Computed values

transition-state theory on ωB97M-V//r2SCAN+rVV10 gives the etch step (*O)3Si(OH) + HF(g) → (*O)3SiF + H2O(g) (HF replacing OH, with a neighbouring group of the surface as the proton's relay) on a-SiO₂, surface OH number density = 4.1 per nm² (at a site where one Si atom starts bonded to O at 1.59, O at 1.61, O at 1.64, O at 1.65 Å, 1.45 nm² cell) (remark: r2SCAN+rVV10 missed its lab check on barriers; one patch of a glass that a learned potential made; one site of one small amorphous model; the surface is metastable, as it has a lower form) a log10 of the pseudo-first-order rate constant in s⁻¹ per free site, from the gas at 1 Torr and 250 °C of 1.2, a log10 of the pseudo-first-order rate constant in s⁻¹ per free site, from the gas at 1 Torr and 600 °C of 1.4, a base-10 logarithm of the forward rate constant in s⁻¹ at 25 °C, with the adsorbed state as the initial state of -0.7, a base-10 logarithm of the forward rate constant in s⁻¹ at 250 °C, with the adsorbed state as the initial state of 4.5 and a base-10 logarithm of the forward rate constant in s⁻¹ at 600 °C, with the adsorbed state as the initial state of 7.2. transition-state theory on HSE06-D3(BJ)//r2SCAN+rVV10 predicts that the etch step (*Si)2(*SiH)SiH + HBr(g) → (*Si)2(*SiH)SiBr + H2(g) (HBr replacing H) on Si(100)-(2×1):H with one H on each dimer atom (1.18 nm² cell) (remark: r2SCAN+rVV10 missed its lab check on barriers) has a log10 of the pseudo-first-order rate constant in s⁻¹ per free site, from the gas at 1 Torr and 25 °C of -12.3, a log10 of the pseudo-first-order rate constant in s⁻¹ per free site, from the gas at 1 Torr and 250 °C of -5.7, a log10 of the pseudo-first-order rate constant in s⁻¹ per free site, from the gas at 1 Torr and 600 °C of -2.0, a base-10 logarithm of the forward rate constant in s⁻¹ at 25 °C, with the adsorbed state as the initial state of -6.8, a base-10 logarithm of the forward rate constant in s⁻¹ at 250 °C, with the adsorbed state as the initial state of 1.4 and a base-10 logarithm of the forward rate constant in s⁻¹ at 600 °C, with the adsorbed state as the initial state of 5.7.